DFT results

According to HSE06, silicon-site copper in α-quartz SiO2 (lowest-energy configuration for each charge state) (remark: the supercell may bias an open shell's anisotropy; not checked against measurements) has a min eig(Pij), elastic dipole tensor, q = -2, EF − E_VBM = 0 (positive for expansion) of -0.3 eV, a middle eigenvalue of the elastic dipole tensor, charge state -2, EF at the valence band maximum (positive for lattice expansion) of 0.5 eV and a P_max(q = -2, EF = E_VBM), largest eigenvalue of the elastic dipole tensor (positive = expansion) of 7.4 eV.
At the r2SCAN+rVV10 level, the reaction [C4H9S]* + Hf(NO3)4 → NO3* + [C4H9S]Hf(NO3)3 at a full inhibitor layer of butanethiol (bound by BuSH → C4H9S* + ½ H2; 5.7 per nm²) on bare (0001) face of ruthenium (cell footprint 1.57 nm²) (remark: not checked against measurements; from a constrained structure, not a true saddle) shows an energy of the transition state with respect to the separated reactants of 3.18 eV.
At the PBEsol ΔSCF on r2SCAN geometries level, a Hf atom (bonded to 6 O at 2.06 to 2.19 Å; 2.6 Å from the defect's centre; 2.9 Å into the monoclinic HfO2(010) from the electrode's outer plane) at interstitial H (2.2 Å into the monoclinic HfO2(010) from the electrode's outer plane) in a stack of metal-insulator-metal stack of monoclinic (010) HfO2 with (001) TiN electrodes and an additional oxygen dose of 3.7 × 10¹⁴ atoms/cm² (remark: atoms' shifts narrowly missed their lab check; one small model of the interface; the frozen core made Hf's shifts 21% too large in test molecules) shows a Hf 4f CLS vs. the same atom with the defect absent of 0.33 eV, an initial-state component of the Hf 4f CLS vs. the same atom in the defect-free cell of 0.36 eV and a ΔEB^final(Hf 4f), screening term only, vs. the same atom without the defect of -0.03 eV.
According to LDA, rock-salt MgO with 4 Be for Mg in 16 formula units (one quasi-random cell, (001) film at 0% biaxial strain, space group P1) (remark: not checked against measurements) has an elastic strain energy relative to the stress-free state of 0.0 meV per formula unit and a mean in-plane stress (positive for tension) of 0.0 GPa.
According to r²SCAN, interstitial molecular O2 in amorphous InGaZnO4 quenched at 3 K/ps (void-adjacent site, q = 0 geometry: triplet O2, d(O–Zn) = 2.43 Å, no metal bond on the second O, EF = E_CBM, referenced to gas-phase O2) (remark: a learned potential made the glass; not checked against measurements, and a related check on crystals missed; without dispersion; one site in one model) has an E_f (q = -1) of 0.18 eV and an E_f (q = -2) of -0.24 eV.
According to rev-vdW-DF2, the elementary step Ti(NH2)F3* + H* → Ti(NH2)F2* + HF* on N/Ti-terminated TiN(100) (remark: freeing the products takes more than this barrier; a reactant or product has no intact minimum) has a dTS(Ti-F), breaking bond of 4.37 Å, a r(F···H) of the newly forming bond in the transition structure of 0.99 Å, an imaginary frequency of the transition state (magnitude, rigid slab) of 45 cm⁻¹, a net Bader charge of the adsorbate at the transition state of -0.33 e and a ZPE correction to the forward barrier of 0.06 eV.
According to HISS + one-dimensional multiphonon theory with HSE06 coupling, arsenic in an interstitial position in Si (overall spin moment 0 μB when the defect charge is +3, 1 μB when it is +2) (remark: the same atoms are lower as another defect; it has rearranged away from the named sites; one charge is never the lowest (negative U); the carrier changes its orbital on the way; one vibration describes it poorly; such values missed their lab check badly, and real capture can be far faster) has a σp(T = 300 K) for direct multiphonon capture of a hole at a defect of charge +2 of 9.7e-20 cm².
According to DD-RSH-CAM, interstitial Ta in wurtzite InN in P63mc (remark: a lower state may be missing; a further charge may be stable; this method missed its lab check) has a lowest stable charge state q of 0.00 e.
At the HSE06-D3(BJ)//r2SCAN+rVV10 level, an inhibitor layer of trimethoxy(propyl)silane (bound by Si(nPr)(OMe)3 + H* → SiC5H13O2* + CH4O) on amorphous HfO2 film surface with an areal OH density of 6.7/nm² (cell footprint 1.19 nm²) (remark: r2SCAN+rVV10 missed its lab check on layers' densities and losses; one patch of a glass that a learned potential made) shows a mean reaction energy of the molecules added between 0 and 0.8 per nm² of -1.19 eV, a mean reaction energy of the molecules added between 0.8 and 1.7 per nm² of -1.20 eV, a mean reaction energy of the molecules added between 1.7 and 2.5 per nm² of -0.63 eV and a mean reaction energy of the molecules added between 2.5 and 3.3 per nm² of 0.25 eV.
At the LAK + Boltzmann transport with a constant mean free path level, BaIr2Si2 in P21/c (r2SCAN structure, axes b < c < a) (remark: the same calculation in r2SCAN missed its lab check; so anisotropic that a polycrystal's value can lie far from the mean) shows an apparent carrier conc. n_Hall at 295 K (from magnitude of avg. RH) of 1.80 ×10²² cm⁻³ and a Hall-effect mobility at 295 K per nm of carrier mean free path of 0.953 cm²/(V s).
According to DLPNO-CCSD(T)/CBS//B3LYP-D4 plus ωB97M-V/SMD solvation, HF-mediated Si–O bond cleavage of Si(OH)3-OH in water (no further explicit waters, etchant at 1 mol/L, associative path) (remark: this method missed its lab check) has a Gibbs energy change ΔG for forming the prereaction complex from the separated reactants at 25 °C of 8.5 kJ/mol, a G(TS1) − G(separated reactants) for Si–F bond formation with H transfer at 25 °C of 105.5 kJ/mol, a relative Gibbs energy of the intermediate adduct (25 °C, separated reactants taken as zero) of 7.3 kJ/mol and a product-complex free energy at 25 °C, referenced to the free reactants of -31.0 kJ/mol.
At the PBE0-D3(BJ)//ωB97X-D3(BJ) level, the gas-phase ion-pair formation e⁻ + Ta(NEt)I3 → TaI3⁻ + NEt⁺ (rearranged) + e⁻ (remark: not checked against measurements; the double hybrid and the other functionals disagree) shows a reaction threshold energy from thermochemistry at 0 K of 11.10 eV.
According to scalar-relativistic r2SCAN, an isolated neutral K–Ni atom pair (energies in the center-of-mass system, collision at zero impact parameter, lowest state found) (remark: not checked against measurements) has a classical turning point at 1000 eV of 0.502 Å and a classical turning point at 3000 eV of 0.3348 Å.
At the r²SCAN level, rocksalt ZrP shows a cell length a of 5.291 Å. In the lab, ZrP (Fm-3m) shows a = 5.27 Å (NaCl type).
According to HSE06 ΔSCF on HSE06+D3(BJ) geometries, an O atom (bonded to 3 Al at 1.76 to 1.83 Å; 5.9 Å into the amorphous Al2O3 from the interface) in a stack of amorphous Al2O3 on monolayer WSe2 (remark: atoms' shifts narrowly missed their lab check; one small model of the interface) has an EB − ⟨EB⟩ for O 1s (average taken inside the amorphous Al2O3) of 0.55 eV.
At the PBEsol on r2SCAN+rVV10 geometries level, a shorted metal-ferroelectric-metal structure of Pca2_1 Hf0.5Zr0.5O2(001) with W(110) as top and bottom electrodes (8 cation planes thick, ordered alloy, bcc W strained to fit the film, abrupt single-domain model, polarization counted from cubic fluorite, with 1/2 N added for each outermost cation at its top interface, at the top electrode) (remark: the same calculation in r2SCAN+rVV10 missed its lab check; includes any change in the interface's bonding) shows a change in electron Schottky barrier height on polarization reversal (P away from minus toward the electrode) of -0.05 eV.
According to LAK on r2SCAN geometries, 4H-SiC (P63mc) doped with arsenic to 1.0×10²¹ cm⁻³ (2.08% of the carbon sites) (neutral dopant in a periodic supercell, hexagonal site with 4 Si neighbors, undoped r2SCAN lattice parameters, 3m site symmetry, without SOC) (remark: not checked against measurements; another form is close in energy, and other methods may prefer it) has a change in energy on doping of the lowest level arising from the conduction band edge splitting of -0.416 eV, a spectral weight (split conduction band edge, lowest level) of 25 %, a doping-induced energy shift of the second level from the bottom of the split CB edge manifold of -0.091 eV, a fraction of conduction-band-edge spectral weight in the second lowest of the split levels of 8 %, a shift of the third-lowest component of the split CBM relative to the undoped CBM of -0.012 eV and a spectral weight of the third-lowest level into which the conduction band edge splits of 65 %.
At the HSE06 on r2SCAN geometries level, a Zn atom (neighbours O at 1.91, 1.98 and 2.05 Å; nearest metal Zn at 2.81 Å; 2.03 Å from the defect) with the most spin in its sphere at an O vacancy holding one H (charge 0; as H on metal; the missing O was bonded to 5 Zn; nearest metals Zn at 2.0 Å, Zn at 2.2 Å, Zn at 2.2 Å, Zn at 2.4 Å and Zn at 2.4 Å) in non-crystalline Ga-Zn oxide of metal composition Ga:Zn = 1:5 (remark: not checked against measurements; a learned potential made the glass; it may ionize in a larger cell; the isotropic part lacks core polarization; this form is never the stable one in HSE06) shows an isotropic HFCC of ⁶⁷Zn of 351 MHz, a smallest-magnitude principal component of the zinc-67 hyperfine interaction of 339 MHz, an intermediate-magnitude principal value of the ⁶⁷Zn hyperfine tensor of 343 MHz and a largest-magnitude principal component of the zinc-67 hyperfine interaction of 372 MHz.
According to DD-RSH-CAM, zirconium-site palladium in monoclinic ZrO2 in P2_1/c (remark: less sure for a partly filled d or f shell) has a (0/-) thermodynamic transition level above the valence band edge of 2.56 eV, a (0/-) thermodynamic transition level below the conduction band edge of 3.73 eV, a (-/2-) thermodynamic transition level above the valence band edge of 2.92 eV, a (-/2-) thermodynamic transition level below the conduction band edge of 3.36 eV, a (2-/3-) thermodynamic transition level above the valence band edge of 4.67 eV and a (2-/3-) thermodynamic transition level below the conduction band edge of 1.62 eV.
At the rev-vdW-DF2 level, an ordered monolayer of the carboxylic acid C11H5F17O2 (R-COOH → RCOO* + H*, R = 1H,1H,2H,2H-perfluorodecyl, H* on a surface anion) on alpha-phase Al2O3 with a clean exposed (0001) plane (2.56 molecules/nm², 1 per cell) shows a no. of gauche bonds in tails of 0 per cell, an average number of bonds anchoring the adsorbate to the surface of 2 per molecule and a mean d(O_mol–Al_surf) of 1.88 Å.
According to scalar-relativistic ωB97M-V, an isolated neutral S–Kr atom pair (lowest-energy state found, with respect to the isolated atoms) (remark: not checked against measurements) has an interaction energy at a separation of 0.5 Å of 1157.4 eV, an interaction energy at a separation of 0.6 Å of 648.6 eV, an interaction energy at a separation of 0.7 Å of 396.4 eV, an interaction energy at a separation of 0.8 Å of 260.0 eV, an interaction energy at a separation of 0.9 Å of 174.8 eV and an interaction energy at a separation of 1 Å of 117.5 eV.
At the HSE06 + one-dimensional multiphonon theory level, interstitial Fe in β-Si3N4 in P63/m (net spin 2 μB at charge 0 and 3 μB at charge -1, in a metastable form at charge -1) (remark: the carrier changes its orbital on the way; from an extrapolated curve; other routes probably dominate; such values missed their lab check badly, and real capture can be far faster) shows a direct MPE electron capture cross section at 300 K (initial charge 0) of 5.6e-20 cm², a direct MPE electron capture cross section at 150 K (initial charge 0) of 1.1e-21 cm², a direct MPE electron capture cross section at 450 K (initial charge 0) of 3.3e-19 cm², an electron capture coefficient Cn at 300 K by direct multiphonon capture, initial charge state 0 of 7.7e-13 cm³/s and a local Arrhenius activation energy of the electron-capture cross-section σn at about 300 K, trap charge 0 before capture of 0.13 eV.
At the ωB97M-V/SMD//B3LYP-D4 with no outer waters level, the aqueous species CrCl(OH)3(H2O)2⁻ (quartet state, octahedral geometry) shows a partial charge on Cr from IAO population analysis of 1.44 e, a net charge on the Cl ligand from IAO population analysis of -0.74 e, a mean IAO charge of the hydroxo ligands of -0.64 e, a mean IAO charge of the aqua ligands of 0.11 e, a highest IAO charge on any H atom of 0.429 e and an atomic spin population of chromium of 2.90.
According to HSE06 (partly with r2SCAN force constants) + T-matrix and Boltzmann transport, arsenic-site oxygen in GaAs (uncharged, unpaired electrons: 1, O shifted off its ideal site) (remark: the same calculation in r2SCAN missed its lab check; leaves out scattering by the defect's spin or reorientation) has a defect concentration nd that lowers κL by 10% at 300 K of 5.5e+18 cm^-3 and a defect concentration nd that lowers κL by 50% at 300 K of 8.8e+19 cm^-3.
According to PBE0-D3(BJ)//ωB97X-D3(BJ), gaseous GaMe(NH2)2 (name: diamido(methyl)gallium) (remark: not checked against measurements; the ion is at best metastable) has an electron affinity E(optimized neutral) − E(optimized anion) of -0.27 eV and a vertical detachment energy of the anion of 0.36 eV.
According to PBE0-D3(BJ) on r2SCAN+rVV10 geometries, the reaction Si-O + H2 → Si-H + H-O of one molecule with one Si-O bond in porous carbon-doped oxide (SiCOH) with a methyl-to-silicon ratio of 2:3 (Si27C18O45H54 supercell) (one typical bond, r = 1.61 Å, θ(Si–O–Si) = 143°, nearest neighbors of attacked Si: 4 O, of leaving O: 2 Si) (remark: not checked against measurements; the glass is a bond-switching model) has a relative energy ΔE of the reactant complex (free gas + empty glass = 0) of -0.09 eV.
According to optB88-vdW//rev-vdW-DF2, the reaction MoO2Br2* + Al* → MoO2Br* + AlBr* on Mo(111) (remark: this method puts whole depositions too far uphill) has a surface reaction energy ΔE, each adsorbate in its own cell of -0.15 eV.
According to RPBE//r2SCAN+rVV10, the reaction Sc* + 3 F* + 2 HI(g) → Sc vacancy + ScFI2(g) + 2 HF(g) at a top Sc atom (originally bonded to 6 F) on ScF3(100) surface at a six-coordinate site (simulation cell with a 1.62 nm² cross-section parallel to the surface) (remark: r2SCAN+rVV10 missed its lab check on which materials etch; includes a rearrangement of the surface; the vacancy's form may be peculiar to r2SCAN+rVV10) has a ΔE_overall per atom removed of 4.67 eV.
At the r2SCAN with HSE06 band edges level, carbon-site zirconium in 4H-SiC in P6_3mc (Wyckoff 2a site, 4-fold coordinated by Si, mean neighbour distance 1.89 Å) shows a lowest stable charge state q of -1 e.
According to rev-vdW-DF2 on r2SCAN+rVV10 geometries, the reaction Ti-O + NH3 → Ti-NH2 + H-O of one molecule with one Ti-O bond in TiO2 in the amorphous state (breaking one 1.78 Å bond, chosen for its low saddle-point energy, between an attacked Ti with 5 O ligands and a leaving O linking 2 Ti at an angle of 131°) (remark: not checked against measurements; a learned potential made the glass; the search is unsure in glasses with a metal) has a relative energy ΔE of the reactant complex (free gas + empty glass = 0) of -0.42 eV.
At the r²SCAN level, the fcc Rh(111) / 7.1 Cl atoms per nm² / fcc Rh(111) junction (listed from the bottom up, close-packed rows parallel, the two leads twinned) (remark: an idealized interface) shows a Bader net charge per nm² of interface, Cl of -2.9 e/nm².
At the HSE06 on r2SCAN geometries level, an H atom (neighbours Zn at 1.75 Å (which has 3 O), In at 1.93 Å (5 O); nearest O at 2.72 and 2.92 Å) at an O vacancy holding one H (charge +1; as H on metal; the missing O was bonded to 2 In and 2 Zn; nearest metals In at 2.1 Å, Zn at 2.2 Å, In at 2.5 Å, Zn at 2.7 Å and Zn at 2.7 Å) in non-crystalline In-Zn oxide of metal composition In:Zn = 1:3 (remark: such values missed their lab check, which had only other elements; a learned potential made the glass) shows a ²H quadrupole coupling constant C_Q of 0.042 MHz and an electric field gradient asymmetry parameter of 0.60.